Calculated properties

HgSi2O4Cl2 in P2_1/m | r2SCAN+rVV10 | volume per atom: 18.4 Å^3/atom
CrFeCoAl in F-43m | r2SCAN | enthalpy of formation: -0.11 eV per atom
Li2LuBe2As3 in R-3m | r2SCAN+rVV10 | volume per atom: 16.5 Å^3/atom
MgRu2ZnGa2Ge2 in Pmn2_1 | r2SCAN | crystallographic density D_x: 6.84 g/cm^3 | cohesive energy per atom: 3.92 eV per atom | density of states at the Fermi level: 0.162 per eV per atom
Ac2NiO4 in P4/nmm | r2SCAN+U+rVV10 | magnetic moment per atom: 0.00 μ_B/atom
ScZrGa2 in I4_1md | PBE | magnetic moment per atom: 0.00 μ_B/atom
Sr2FeSbO6 in C2/m | r2SCAN | magnetic moment per atom: 0.00 μ_B/atom
Ag3PO4 in Cm | HSE06 | computed E_g (direct): 2.12 eV
Zn2VN3 in Cmc2_1 | r2SCAN+D4 | crystallographic density D_x: 5.46 g/cm^3 | energy above the convex hull of competing phases: -122 meV/atom
LiBaSb in Pnma | PBE | crystallographic density D_x: 4.76 g/cm^3 | cohesive energy per atom: 3.02 eV per atom
Ba2CrRuO6 in P-6m2 | r2SCAN+U | enthalpy of formation: -2.44 eV per atom
ZnMnTi2O6 in R3 | r2SCAN | largest local moment: 4.04 μB | μ_0M: 0.00 T | FM stabilisation energy against the most favourable competing order: -10 meV per magnetic atom